MgZnSe2 in Pmn21 by DFT-r2SCAN -> electron effective mass 0.16 m0
Pt2Mo-type MoNi2 in Immm, -4.5% biaxial strain in the (001) plane, other dimensions held by PET-OMAD-S (machine-learned potential) -> strain energy 96.97 meV per atom, mean biaxial stress (tension positive) -32.77 GPa
ZrTiNb2N2 in Pm by r2SCAN-L -> near-Fermi-level density of states (DOS, window half-width ≈ 0.2 eV) 0.404 states/eV per atom
Rb2ZrBr5I in I4mm by DFT-PBEsol -> V/N 35 Å³ per atom
CaCuSiGe2 in I4mm by AM05 -> near-Fermi-level density of states (DOS, window half-width ≈ 0.2 eV) 0.225 states/eV per atom
GeMo2SiSb2 in P-4m2 by optB86b-vdW -> V/N 18 Å³ per atom
IrCu2 in C2/m by vdW-DF3-opt2 -> near-Fermi-level density of states (DOS, window half-width ≈ 0.2 eV) 1.176 states/eV per atom
Hf3TiIr4 in Imm2, -1.5% biaxial strain in the (100) plane by DFT-r2SCAN -> length of lattice vector a 6.116 Å, cell parameter along the b axis 6.921 Å, lattice constant c 6.209 Å, ρ 17.09 g/cm^3, mean nearest-neighbor separation 2.706 Å, shortest Hf–X distance (X in the first shell) 2.727 Å
RbKZnSn in P21/m by DFT (LDA) -> V/N 34 Å³ per atom
AuAlS2 in R-3m by DFT-HSE06 -> calculated bandgap energy 2.5 eV
LaPtSb in P63mc by rSCAN -> calculated bandgap energy 0.0 eV
vanadium(II) sulfide in P-6m2 by DFT-PBEsol -> (ρλ)_ab 11.12 10⁻¹⁶ Ω m², bulk resistivity × MFP, c direction 6.615 10⁻¹⁶ Ω m²
BaSrZn in F-43m by AM05 -> near-Fermi-level density of states (DOS, window half-width ≈ 0.2 eV) 1.446 states/eV per atom, average electron speed at the Fermi level 2.913 10⁵ m/s
Hf2V3Pt in R-3m by DFT-HSE06 -> near-Fermi-level density of states (DOS, window half-width ≈ 0.2 eV) 0.615 states/eV per atom
AlCo2Ni in P4/mmm by DFT-PBEsol -> length of lattice vector a 3.449 Å, lattice constant c 3.688 Å, ρ 7.705 g/cm^3, mean nearest-neighbor separation 2.439 Å, average distance between Co and its 12 nearest neighbours 2.496 Å
AgAl4Si in P4/mmm by DFT-PBEsol -> formation energy per atom 0.0 eV atom⁻¹